Computed values

Q: What does r2SCAN give for Al2GaSc2 (space group P4/mbm)?
A: The plasma frequency is 3.50 eV, the rms Fermi velocity is 4.21 ×10⁵ m/s, the resistivity times mean free path is 18.2 ×10⁻¹⁶ Ω m², the lowest plasma frequency is 3.49 eV, the highest plasma frequency is 3.51 eV and the resistivity times mean free path along best axis is 17.3 ×10⁻¹⁶ Ω m².

Task: estimate the r2SCAN result for AlFeIr2 (space group Fm-3m).
Answer: plasma frequency 4.46 eV, rms Fermi velocity 4.59 ×10⁵ m/s, resistivity times mean free path 17.3 ×10⁻¹⁶ Ω m² and spin polarisation of current 73 %

Task: estimate the r2SCAN result for AlPd6Y12 (space group Im-3).
Answer: plasma frequency 1.43 eV, rms Fermi velocity 1.62 ×10⁵ m/s and resistivity times mean free path 40.9 ×10⁻¹⁶ Ω m²

Task: estimate the r2SCAN result for In2CuBa (space group Cmcm).
Answer: plasma frequency 3.92 eV, rms Fermi velocity 6.01 ×10⁵ m/s, resistivity times mean free path 20.5 ×10⁻¹⁶ Ω m², lowest plasma frequency 3.48 eV, highest plasma frequency 4.34 eV and resistivity times mean free path along best axis 16.8 ×10⁻¹⁶ Ω m²

Q: What does r2SCAN give for SnPtBa (space group C2/m)?
A: The plasma frequency is 3.24 eV, the rms Fermi velocity is 5.09 ×10⁵ m/s, the resistivity times mean free path is 26.4 ×10⁻¹⁶ Ω m², the lowest plasma frequency is 1.97 eV, the highest plasma frequency is 3.97 eV and the resistivity times mean free path along best axis is 17.5 ×10⁻¹⁶ Ω m².

Task: estimate the r²SCAN+rVV10 result for Bi4Ir (space group I41/a).
Answer: plasma frequency 3.84 eV, rms Fermi velocity 6.64 ×10⁵ m/s, resistivity times mean free path 23.2 ×10⁻¹⁶ Ω m², lowest plasma frequency 3.62 eV, highest plasma frequency 4.25 eV and resistivity times mean free path along best axis 19.5 ×10⁻¹⁶ Ω m²

Task: estimate the r2SCAN result for Zn2CuSc (space group Cmcm).
Answer: plasma frequency 4.62 eV, rms Fermi velocity 5.08 ×10⁵ m/s, resistivity times mean free path 12.5 ×10⁻¹⁶ Ω m², lowest plasma frequency 3.95 eV, highest plasma frequency 5.33 eV and resistivity times mean free path along best axis 9.89 ×10⁻¹⁶ Ω m²

Q: What does r2SCAN give for Pd2ZrSrSb2 (space group P-3m1)?
A: The plasma frequency is 2.31 eV, the rms Fermi velocity is 3.14 ×10⁵ m/s, the resistivity times mean free path is 34.4 ×10⁻¹⁶ Ω m², the lowest plasma frequency is 1.17 eV, the highest plasma frequency is 2.71 eV and the resistivity times mean free path along best axis is 25.8 ×10⁻¹⁶ Ω m².